Q: What does PBEsol+D3(BJ) give for a nanosheet of monoclinic BiSb5Te9 in Cm (1 layer)?
A: The conduction band minimum below the vacuum level is 4.24 eV.